Calculated properties

At the HSE06 ΔSCF on r2SCAN+rVV10 geometries level, an N atom (bonded to H and 2 C, and to Al of the surface) of intact adsorbed HNEtMe on clean α-Al2O3(0001) (adsorbate coverage of 0.73 per nm²) (remark: not checked against measurements) shows a core-level N 1s binding-energy shift (relative to N bonded to H and 2 C in gaseous HNEtMe) of 1.48 eV.
According to r2SCAN, an O atom (bonded to 1 In and 3 Zn; 3.18 Å from the defect) at interstitial H (charge +1; as a hydroxyl; nearest metals Zn at 2.3 Å, Zn at 2.5 Å, In at 2.7 Å, In at 2.7 Å and In at 2.7 Å) in amorphous In-Zn mixed oxide with a molar In-to-Zn ratio of 1:2 (remark: not checked against measurements; a learned potential made the glass; without the cell's charged background, about 0.2 eV higher per unit of positive charge; with the core hole its sign may differ) has an initial-state oxygen 1s core-electron binding energy minus its mean value in the film without defects of 0.06 eV and an O 1s binding energy shift without final-state effects, relative to the same atom in the absence of the defect of 0.12 eV.
At the rev-vdW-DF2 level, a bilayer of H-MoSTe (S-Mo-Te from the bottom) in AbA CaC stacking (sites lettered from the bottom, anions in capitals) (remark: not checked against measurements; rough, as the gap is nearly or fully closed; sensitive to the choice of valence shells) shows a ΔE_tot w.r.t. AbA BcB stacking of 18.89 meV per unit cell and a van der Waals gap (distance between facing atomic planes) of 3.267 Å.
According to LC-ωPBE-D3(BJ)/SMD//B3LYP-D4, the aqueous reaction H2O2 + Ge(OH)3(NHGeH3) → Ge(OH)3(OOH) + GeH3(NH2) (undissociated molecules at 1 mol/L in pure water, no explicit solvent) (remark: checked against only a few measurements) has a Gibbs free energy of reaction at 25 °C of 12.7 kJ mol⁻¹.
According to HSE06, interstitial Ag in 4H-SiC (P63mc) (4H polytype, charge 0, spin 1/2, about Cs symmetry, nucleus: C with 4 Si at 1.87 to 1.96 Å and 1 Ag at 2.30 Å, 1.96 Å from the atom with the most spin, mean of 2 alike) (remark: this charge is never the stable one) has an A_iso(¹³C) of 26.5 MHz, a ¹³C anisotropic hyperfine parameter b (A∥ = a + 2b) of 3.59 MHz, a Voronoi spin population of the atom of 0.039 electrons, an integrated s spin density inside the atomic PAW sphere of 0.004 electrons and a Np↑ − Np↓ in the atom's PAW sphere of 0.015 electrons.
According to TASK, interstitial H near the interface of Hf0.5Zr0.5O2/SiO2 on Si(001) (0.7 Å into the amorphous SiO2 from interface 2, the first interface of SiO2 with Hf0.5Zr0.5O2, bonded to 1 O at charge +1, bonded to 1 Hf at charge -1) (remark: one site in one model; its depth differs with its charge; the same calculation in HSE06 missed its lab check) has a +1/-1 trap level above the silicon valence band edge of 0.15 eV.
According to rev-vdW-DF2, TaH(NH2)Cp2 adsorbed on N-terminated ε-TaN(10-11) (remark: an adsorbate's ring lies on the surface, and has nearly left its metal) has a net charge of the adsorbed species by Bader analysis of -1.01 e, a work function change upon adsorption at one adsorbate per 1.96 nm² of -0.66 eV and a highest harmonic wavenumber of the adsorbate of 3396 1/cm.
According to harmonic transition-state theory on rev-vdW-DF2, the reaction HfCp(NH)Cl* → HfCpCl* + NH* on Hf/N-terminated HfN(100) (remark: this method missed its lab check on barriers) has a log10(kf/s⁻¹) at 200 °C of -9.4, a log10(kf/s⁻¹) at 300 °C of -5.4, a log10(kf/s⁻¹) at 400 °C of -2.6 and a log10 of the backward rate constant in site⁻¹ s⁻¹ at 300 °C and unit coverages of 8.2.
At the PBEsol on HSE06 geometries level, a N atom occupying an O lattice site paired with a Ca atom occupying an Y lattice site in bixbyite yttrium(III) oxide (charge +2, spin 1, on the Y site with 6 O at a mean 2.28 Å, about C1 symmetry, nucleus: O with 1 N at 1.26 Å, 1 Ca at 2.39 Å and 2 Y at 2.62 to 2.63 Å, 1.26 Å from the atom with the most spin) shows an isotropic part of the ¹⁷O hyperfine tensor of -7.84 MHz, an anisotropic ¹⁷O hyperfine coupling constant b (A∥ = a + 2b) of 23.4 MHz, a ¹⁷O quadrupole coupling constant of -7.33 MHz and a Voronoi spin population of the atom of 0.546 electrons.
At the r2SCAN level, an O atom (bonded to 2 Ga and 1 Zn; 3.36 Å from the defect) at an O vacancy (charge 0; the missing O was bonded to 4 Zn; nearest metals Zn at 1.8 Å, Zn at 1.8 Å, Zn at 1.9 Å, Zn at 3.0 Å and Ga at 3.3 Å) in amorphous Ga-Zn mixed oxide with a molar Ga-to-Zn ratio of 1:1 (remark: such values missed their lab check; a learned potential made the glass) shows an electric quadrupole coupling constant C_Q of the O-17 nucleus of 4.59 MHz and an EFG asymmetry parameter η of 0.13.
According to r2SCAN ΔSCF on r2SCAN+rVV10 geometries, a surface Ni atom (bonded to 9 Ni, and to Cl of the adsorbate; level with the adsorbate-free surface's top heavy atom; one of 3 alike) beside reacted MoO2Cl2 (split into ClMoO2 (on Ni) and Cl (on Ni)) on uncovered (111) face of nickel (adsorbate coverage of 1.20 per nm²) (remark: its lab check passed, but had no case like this; its calibration, in a metal, may not carry over; other products may be lower; about the mean of a spin-split line) has a BE(Ni 2p3/2) relative to the Fermi edge with single-line experimental calibration of 851.93 eV.
At the ωB97M-V/C-PCM//B3LYP-D4 with no outer waters level, the equilibrium [TaO(OH)4(H2O)]⁻ + C6H6O3 ⇌ [TaO(C6H5O3)(OH)3]⁻ + 2 H2O in aqueous solution (ligand, in any protonation state: maltolate) (remark: not checked against measurements, and ωB97M-V/SMD's mean absolute error on binding constants is 9.3 log units) shows a log K at 25 °C of 8.2.
According to transition-state theory on RPBE with PBEsol's prefactor, one adsorbed ruthenium atom at a step with a triangular microfacet (B type) on the (0001) surface of hafnium (remark: the same calculation in r2SCAN+rVV10 missed its lab check on barriers; the adatom is metastable, as it's lower once it enters or rearranges the surface) has a hop frequency per pathway on the terrace at 25 °C of 5.5e+08 s⁻¹, a hop frequency per pathway on the terrace at 100 °C of 3.1e+09 s⁻¹, a hop frequency per pathway on the terrace at 250 °C of 2.3e+10 s⁻¹ and a hop frequency per pathway on the terrace at 400 °C of 6.9e+10 s⁻¹.
According to DD-r2SCAN, the H interstitial paired with a W atom occupying a Hf lattice site in monoclinic hafnium dioxide (P2_1/c) (spin magnetic moments of 1 and 2 μB in charge states 0 and -1, respectively) (remark: such values missed their lab check) has a vertical emission energy for recombination of a conduction band electron with the defect in charge state 0 of 0.27 eV and a vertical optical ionization energy, electron to the conduction band, initial charge state -1 of 2.95 eV.
According to RPBE on rescaled r2SCAN geometries (VASP), Ta solute atom at an Al lattice site, coherent TB on (111), in scandium trialuminide (Al3Sc) (Pm-3m) (mirror twin, relative to the corresponding bulk site) (remark: not checked against measurements) has a relative energy of the site adjacent to 8 Al and 4 Sc atoms at a distance of 0.0 Å from the middle of the fault of -0.019 eV and a relative energy of the site adjacent to 8 Al and 4 Sc atoms at a distance of 2.3 Å from the middle of the fault of -0.059 eV.
According to r2SCAN+rVV10, rock salt Zn0.67Mg0.33O with Y on 12.5% of the cation sites and compensating vacancies on 6.25% of the cation sites (stress-free, one quasi-random Zn23Mg16Y6O48 cell) (remark: not checked against measurements) has an a of 4.326 Å.
At the PBEsol on r2SCAN geometries level, interstitial B (1.7 Å into the amorphous SiO2 from the electrode's outer plane; nearest its centre are B at 0.0 Å, O at 1.4 Å and O at 1.4 Å) in a stack of amorphous SiO2 capacitor with Mo(110) electrodes and 1.8 excess O atoms per nm² (remark: atoms' shifts narrowly missed their lab check; one small model of the interface; the stack has a lower, rebuilt form; includes a wider rearrangement of the stack) shows a defect-induced chemical shift of the oxygen 1s binding energy (initial state, one atom, higher-valued of 2 environments at 3.7 Å from the defect centre) of 0.20 eV, a defect-induced initial-state Mo 3d binding-energy shift for one atom 3.9 Å from the defect center (lower-valued of 2 site types at that distance) of -0.27 eV, a defect-induced chemical shift of the molybdenum 3d binding energy (initial state, one atom, higher-valued of 2 environments at 3.9 Å from the defect centre) of 0.08 eV and a defect-induced initial-state O 1s core-level shift for one atom 4.0 Å from the defect center of 0.32 eV.
At the r2SCAN with HSE06 band edges + a polaron self-interaction correction level, a Cd atom occupying a Hf lattice site in hafnium zirconate (HfZrO4) (P-1) (ordered alloy) (remark: a charge may not be stable; the host's gap may be too narrow; the carriers probably lie mostly on the host's atoms) shows an ε(0/−) − Ev of 1.11 eV, an Ec − ε(0/−) of 4.27 eV, an ε(−/2−) − Ev of 1.22 eV and an Ec − ε(−/2−) of 4.15 eV.
According to r2SCAN on HSE06 geometries, a W atom occupying a Ga lattice site in zinc-blende gallium(III) phosphide (F-43m) (charge +1, spin 1, about Td symmetry, nucleus: P with 4 Ga at 2.35 to 2.37 Å, 4.54 Å from the atom with the most spin, mean of 12 alike) (remark: the isotropic part lacks core polarization) has an A_iso(³¹P) of 1.95 MHz and a ³¹P anisotropic hyperfine coupling constant b (A∥ = a + 2b) of -0.51 MHz.
According to r2SCAN+rVV10, ZrO2, polar orthorhombic Pca21 structure, O sublattice 3.12% vacant with no charge compensation (lattice-matched to the (111) plane of the polar phase at 0% biaxial strain, in its own lowest-energy orientation, Zr32O62 supercell) (remark: not checked against measurements) has a shortest pseudocubic lattice parameter of 5.062 Å, an intermediate pseudo-cubic cell parameter of 5.064 Å and a longest pseudocubic lattice parameter of 5.266 Å.
According to ωB97X-D3(BJ), gaseous Fe(dmbd)(CO)3⁺ (doublet, cation of: tricarbonyl(2,3-dimethylbutadiene)iron) has a q_Hirshfeld(Fe) of 0.08 e, a Hirshfeld charge on the 2,3-dimethylbutadiene ligand of 0.53 e, a least positive net Hirshfeld charge on one coordinated CO of 0.12 e, a highest sum of the C and O Hirshfeld charges within one carbonyl ligand of 0.14 e, a Hirshfeld spin density on Fe of 0.87 and a Hirshfeld spin population on the 2,3-dimethylbutadiene ligand of 0.09.
At the r2SCAN level, an O atom (bonded to 3 Ga; 3.12 Å from the defect) at an O vacancy (charge +2; the missing O was bonded to 1 In, 1 Ga and 1 Zn; nearest metals Zn at 2.2 Å, In at 2.4 Å, Ga at 2.7 Å, Ga at 3.2 Å and Ga at 3.8 Å) in amorphous In-Ga-Zn-O (In:Ga:Zn = 1:4:1) (remark: not checked against measurements; a learned potential made the glass; without the cell's charged background, about 0.2 eV higher per unit of positive charge; with the core hole its sign may differ) shows an initial-state oxygen 1s core-electron binding energy minus its mean value in the film without defects of 0.26 eV and an O 1s binding energy shift without final-state effects, relative to the same atom in the absence of the defect of -0.06 eV.
At the DD-r2SCAN level, Ni on Si's site in zinc-blende SiGe (F-43m) (an ordered alloy, in its lowest form at each charge) (remark: the same atoms are lower as another defect; the spin is unsure; not checked against measurements) shows a defect relaxation volume for q = 0 of -4.2 Å³, a (dE_f/dε_∥)_min over orientations, (001) biaxial strain, tension positive, q = 0 of -43 meV/%, a largest (most positive or least negative) strain derivative of the formation energy among defect orientations, (001) biaxial tension, q = 0 of 65 meV/%, a dE_f/dε for uniaxial stress ∥ [110] (ε > 0 in tension, q = 0, min. over orientations) of -21 meV/% and a strain sensitivity of the defect formation energy under [110] uniaxial tensile stress, signed maximum over orientations (q = 0) of 32 meV/%.
According to r2SCAN+rVV10, a shorted metal-ferroelectric-metal structure of Pca2_1 Hf0.5Zr0.5O2(111) with Ru(0001) as top and bottom electrodes (6 cation planes thick, ordered alloy, hcp Ru strained to fit the film, abrupt single-domain model, polarization counted from cubic fluorite, with V in place of all the outermost cations and 1/2 O added for each outermost cation at its top interface, polarized away from the top interface, planes counted from the interface that the polarization points away from) (remark: not checked against measurements) has an out-of-plane component of the cation–anion relative polar displacement for cation layer 1 of 0.26 Å, an out-of-plane component of the cation–anion relative polar displacement for cation layer 2 of 0.16 Å, an out-of-plane component of the cation–anion relative polar displacement for cation layer 3 of 0.16 Å, an out-of-plane component of the cation–anion relative polar displacement for cation layer 4 of 0.16 Å, an out-of-plane component of the cation–anion relative polar displacement for cation layer 5 of 0.16 Å and an out-of-plane component of the cation–anion relative polar displacement for cation layer 6 of 0.21 Å.